Computed values

Formula	Symmetry	System	Theory	Remark	Result	experiment
NiAs-type SnCu	-	biaxially strained by +2.4% in the (101̄0) plane	HSE06 hybrid DFT	-	lowest optical phonon at the zone centre (negative if imaginary) 94.81 cm⁻¹	-
hexagonal Ag1 Lu1 O2	P6₃/mmc	-	optB88-vdW+U	-	volume 15.8 Å³ per atom	-
monoclinic Ag3 Cd1 In4 Sr4	Pm	-	SevenNet-0 (machine-learned potential)	-	transverse speed of sound in a polycrystal 1.433 km/s; elastic Debye temperature 156.5 K	-
monoclinic Cd1 Mg2 Se4 Zn1	Cm	-	HSE06 hybrid DFT	-	formation energy -1.11 eV per atom	-
orthorhombic nickel monosilicide	Pnma	+2% (100) biaxial strain, out-of-plane dimension fixed	HSE06 hybrid DFT	-	energy relative to the unstrained cell 11.53 meV/atom; mean in-plane stress, positive in tension 7.213 GPa	-
monoclinic Ca1 Cl1 O2 Sb1	P2₁/m	biaxially strained by -1% in the (001) plane	GGA-PBEsol	-	static dielectric constant 12.5	-
MgSc2Se	R-3m	-	r2SCAN meta-GGA	-	phonon-limited resistivity at 300 K 39.2 μΩ cm	-
orthorhombic Al1 Mg2 Si1	Amm2	-	HSE06 hybrid DFT	doubtful: it includes the strain energy of another functional's geometry	formation energy -0.01 eV per atom	-
MgTiIrAl	F-43m	+0.8% biaxial strain in the (001) plane	HSE06 hybrid DFT	-	calculated smallest direct gap 1.816 eV	-
orthorhombic Al1 Ga4 P4 Sb1	Imm2	-3% (001) biaxial strain, out-of-plane dimension fixed	HSE06 hybrid DFT	-	mean distance to the nearest neighbour 2.347 Å; shortest distance from P to its first shell of neighbours 2.319 Å; longest distance from P to its first shell of neighbours 2.346 Å	-
cubic Ag1 Ni1 Ti2	Fm3̄m	-	GGA-PBEsol	-	density of states within about 0.2 eV of the Fermi level 1.675 states/eV per atom; mean Fermi velocity 2.303 10⁵ m/s; elastic constant C11 145.0 GPa; elastic constant C12 153.2 GPa; elastic constant C44 25.38 GPa	-
CaAcGaO4	I4mm	-	MACE-MPA-0 (machine-learned potential)	-	volume 13.7 Å³ per atom	-
w-aluminium nitride	-	shear strain of +4.5% between the [11̄00] and [112̄0] directions	PBEsol+D3(BJ)	-	calculated band gap 4.31 eV	unstrained AlN (wurtzite, P63mc): band gap 6.2 eV (300 K, direct)
Sr2AlNbO6	Fm-3m	-	optB88-vdW	-	volume 12.1 Å³ per atom	-
orthorhombic Al1 Ga4 P5	Imm2	-	r2SCAN meta-GGA	-	lattice constant a 3.860 Å; lattice constant b 19.30 Å; lattice constant c 5.456 Å; density 3.765 g/cm³; mean distance to the nearest neighbour 2.361 Å; mean distance from Ga to its 4 nearest neighbours 2.363 Å	-
Ba2SrGa2AsP3	Cm	-	r2SCAN50+SOC	-	volume 26.5 Å³ per atom	-
tetragonal Ca1 Pt1 Ru1 Si2	I4̄m2	-	GGA-PBEsol	without LO-TO splitting	highest zone-center phonon 440 cm⁻¹	-
rhombohedral Mg1 O4 Sc2	R3m	-	DD-PBE0	-	calculated smallest direct gap 5.928 eV	-
rhombohedral I6 Mn1 Na2 Sn1	R3	-	PET-OMat-S (machine-learned potential)	-	bulk modulus 18 GPa	-
Ag2HgCl2Br2	C2	+1.12% shear strain between [001] and [010]	GGA-PBEsol	-	lowest optical phonon at the zone centre (negative if imaginary) 20.44 cm⁻¹	-
Sr2Sc2O5	C2/m	at 10 GPa	GGA-PBEsol	without LO-TO splitting	highest zone-center phonon 616 cm⁻¹	-
Nb₂CSb MAX phase	-	-	SevenNet-l3i5 (machine-learned potential)	-	elastic constant C44 45.87 GPa; Poisson's ratio (Hill average) 0.376; longitudinal speed of sound in a polycrystal 5.131 km/s; transverse speed of sound in a polycrystal 2.288 km/s; elastic Debye temperature 302.5 K	-
ZrTeHBr	R3m	-	DFT-LDA	without LO-TO splitting	highest zone-center phonon 1133 cm⁻¹	-
rhombohedral Al2 In5 P7	R3m	-	r2SCAN meta-GGA	-	lattice constant a 4.087 Å; lattice constant c 70.22 Å; density 4.143 g/cm³; mean distance to the nearest neighbour 2.470 Å	-
trigonal lead(II) metavanadate	P3̄1m	-	GGA-PBEsol	-	lowest optical phonon at the zone centre (negative if imaginary) -311.9 cm⁻¹	-
rhombohedral potassium iododichloride	R3̄m	-	r2SCAN meta-GGA	-	formation energy -1.26 eV per atom	-
monoclinic C1 Ge3 Hf1 Nb1 Si2	Cm	-	r2SCAN+SOC	-	density of states within about 0.2 eV of the Fermi level 0.319 states/eV per atom	-
monoclinic Cl2 F4 Rb2 Ti1	C2/m	-	r2SCAN meta-GGA	doubtful: two programs disagree under PBEsol	lattice constant a 12.10 Å	-
hexagonal As1 Be2 Li2 P1	P6̄m2	-	N12	-	bulk modulus 55 GPa	-
cubic Co4 Rh1 Ti1	F4̄3m	-	rev-vdW-DF2	-	magnetic moment 1.01 μB per atom	-
trigonal Be2 Mg1 P2	P3̄m1	-	HSE06 hybrid DFT	doubtful: it includes the strain energy of another functional's geometry	formation energy -0.56 eV per atom	-
Na2LiRhCl6	R3	-	MACE-MPA-0 (machine-learned potential)	-	shear modulus (Hill average) 8.84 GPa; Young's modulus (Hill average) 22.69 GPa; elastic constant C11 36.02 GPa; elastic constant C12 12.40 GPa; elastic constant C13 8.04 GPa; elastic constant C33 29.98 GPa	-